DFT results

formula  system  functional  remark  result
amorphous In-Ga-Zn oxide (In:Ga:Zn = 1:3:2)  Zn atom (bonded to 4 O; 3.38 Å from the defect) at interstitial H (charge +1; as a hydroxyl; nearest metals Ga at 2.3 Å, Zn at 2.4 Å, Ga at 3.3 Å, Zn at 3.3 Å and Zn at 3.4 Å)  LAK on r²SCAN geometries  such values missed their lab check; a learned potential made the glass  quadrupole coupling C_Q of ⁶⁷Zn -7.7 MHz
gas-phase dissociative ionization e⁻ + GeMe3 → GeMe2 + CH3⁺ + 2 e⁻  -  CCSD(T)//ωB97X-D3(BJ)  not checked against measurements; a structure keeps a stray imaginary mode  thermochemical threshold energy at 0 K 11.86 eV
third intermediate in the aqueous oxidation of the Si-P bond of SiH2(OH)-PH2 (a cluster model of phosphorus-doped silicon) by peracetic acid  3 further explicit waters, etchant at 1 mol/L, multistep oxidation; at this point: with the bond whole after the oxidant has split  ωB97M-V/SMD//B3LYP-D4  -  Si-P Wiberg bond order (bond to the leaving group) 0.81; intrinsic atomic orbital charge on the central Si 0.99 e; intrinsic atomic orbital charge on the leaving P 0.99 e
O-loss step CH2C(O)CHC(CH2)O* → CH2CCHC(CH2)O* + O* on the ScSi(010) slab (Sc/Si-terminated, bulk cell edges c < a < b)  -  rev-vdW-DF2  -  C-O distance in the transition state (breaking bond) 1.81 Å; magnitude of the transition state's imaginary frequency (rigid slab) 422 cm-1; net Bader charge on the adsorbate in the transition state -2.90 e; zero-point correction to the forward barrier -0.12 eV
(2×1)-reconstructed Si(100) surface with each dimer atom capped by one F  C atom (in CH3; bonded to 3 H, and to Si of the surface) of reacted InMe3 (split into C2H6FIn (with F from the slab, with no bond to the surface) and CH3 (on Si)), adsorption density 0.85 nm⁻²  r²SCAN on r²SCAN+rVV10 geometries  other products may be lower  Bader charge of C (ground state) -0.67 e; Bader charge of C (with the core hole, counting its charge) -1.41 e; adsorbate's gain of Bader electrons with the core hole (which overstates the charge transfer) 0.29
initially bare TiN(100), after adsorbing 2.8 Cl per nm²  reaction HCl(g) → Cl(surface) + 1/2 H2(g), 0.71 nm² cell  rev-vdW-DF2//r²SCAN+rVV10  not checked against measurements  mean reaction energy (from zero up to this coverage) -1.55 eV
amorphous SiO2 with 4.1 OH per nm²  reaction O-H* + Ru(EtCp)2 → O-Ru(EtCp)* + EtCpH (Ru(EtCp)2 = bis(ethylcyclopentadienyl)ruthenium) at a full inhibitor layer of (3-aminopropyl)triethoxysilane (bound by APTES + H* → SiC7H18NO2* + C2H6O; 1.4 per nm²), 1.45 nm² cell, gas at 10 Pa  transition-state theory on optB88-vdW//r²SCAN+rVV10  not checked against measurements; one patch of a glass that a learned potential made; the separated products may be too high; the slab has a lower form; with estimated vibrations  Arrhenius activation energy of desorption of the gaseous product (250 °C) 0.67 eV; log10 of the rate constant of desorption of the gaseous product in s⁻¹ (250 °C) 11.3
amorphous HfO2 with 6.7 OH per nm²  trimethoxy(phenyl)silane adsorbed, 1.19 nm² cell  optB88-vdW//r²SCAN+rVV10  not checked against measurements; includes a surface proton's move; one patch of a glass that a learned potential made  molecular adsorption energy (negative if bound) -1.63 eV